DFT results

Calculations on Ni2Zn2Ta2O9 in P-3c1, No. 165 with PBE+U yield a lattice constant a of 5.210 Å and a lattice constant c of 14.23 Å.
With r²SCAN, we obtain for Ba2SrTi3O9 in Cmmm, No. 65 (at p = 4 GPa) a lattice constant a of 5.579 Å, a lattice constant b of 16.72 Å, a lattice constant c of 3.941 Å, a density of 5.870 g/cm³, a mean distance to the nearest neighbour of 2.128 Å and a shortest distance from Ti to its first shell of neighbours of 1.958 Å.
With PBEsol, we obtain for L12 MnPt3 in Pm-3m, No. 221 (ferromagnetic (001) sheets with alternating magnetization) a lattice constant a of 3.875 Å, a density of 18.27 g/cm³ and a mean distance to the nearest neighbour of 2.737 Å. Experimentally, MnPt3 (Cu3Au type, Pm-3m) has a = 3.89 Å (X-ray diffraction).
With LDA, we obtain for CoNi3GeSi3 in Pm, No. 6 a lattice constant a of 5.176 Å, a lattice constant b of 3.224 Å, a lattice constant c of 5.649 Å, a density of 6.903 g/cm³, a mean distance to the nearest neighbour of 2.255 Å and a β of the conventional cell of 90.21 °.